DFT results

compound; space group; system; experimental value; functional; result
monoclinic Sc5O; C2/c; -; -; DFT (r2SCAN); cell volume per atom 20.4 Å³/atom
Ca2(O2)F2; C2/m; -; -; DFT (r2SCAN); κ_L along the highest-κ direction at 300 K (r2SCAN, BTE) 10.51 W/mK
monoclinic GaAl2N3; Cm; -; -; first-order quasi-harmonic phonons in HSE06 (with r²SCAN's k-mesh correction); "quasi-harmonic atomic volume at 300 K (HSE06) 10.80 Å³/atom; fraction of the positive contribution to thermal expansion canceled by modes with negative Grüneisen parameters at 300 K (HSE06) 1 %"
GeNb5Se8; C2/m; -; -; DFT (r2SCAN); "crystallographic density D_x 6.71 g/cm3; signed distance to the hull of all other phases (positive above) 190 meV atom⁻¹; cohesive energy 4.80 eV atom⁻¹; D(E_F) 0.37 per eV per atom"
rhombohedral Zn3BeS4; R3m; -; -; DFT (r2SCAN); cell volume per atom 18.3 Å³/atom
monoclinic Mg2Ni2Ge; C2/c; -; -; DFT (r2SCAN); formation energy from the elements -0.30 eV atom⁻¹
Cu2BeGeTe4; I-4; temperature: 300; -; Boltzmann equation in the hybrid HSE06; "average lattice thermal conductivity at 300 K from the Boltzmann transport equation (HSE06) 9.79 W/mK; lowest principal lattice thermal conductivity (LTC) at 300 K from an HSE06 phonon BTE calculation 9.78 W/mK; lattice thermal conductivity anisotropy ratio κ_max/κ_min at 300 K (BTE, HSE06) 1.00; phonon ⟨Γ/ω⟩ at 300 K (HSE06, BTE) 1.10 %; fractional contribution of the wave-like channel to κ_ph at T = 300 K (BTE, HSE06 force constants) 0.69 %"
zinc-blende ZnS; F-43m; -; linear thermal expansion coefficient 6.36 10⁻⁶/K (zincblende, 300 K); r²SCAN+rVV10; "orientationally averaged coefficient of linear thermal expansion α_L at 300 K from fully quasiharmonic r²SCAN calculations 6.7 10⁻⁶/K; fraction of the positive contribution to thermal expansion canceled by modes with negative Grüneisen parameters at 300 K (r2SCAN) 12 %; adiabatic compression heating coefficient at 300 K calculated with r²SCAN including dispersion 3.07 K/GPa"